Computed values

We ran r²SCAN on an O atom (bonded to 1 In and 2 Ga; 2.64 Å from the defect) at interstitial H (charge -1; as H on metal; nearest metals Zn at 1.6 Å, Zn at 1.7 Å, Ga at 2.5 Å, Ga at 2.8 Å and In at 3.5 Å) in amorphous InGaZnO4 (remark: not checked against measurements; a learned potential made the glass; usually not the lowest form at this charge; includes a lasting rearrangement of the glass; without the cell's charged background, about 0.2 eV higher per unit of positive charge; with the core hole its sign may differ) and found that its initial-state oxygen 1s core-electron binding energy minus its mean value in the film without defects is 0.26 eV and its O 1s BE shift (initial state only, same atom, defective minus pristine) is -0.07 eV.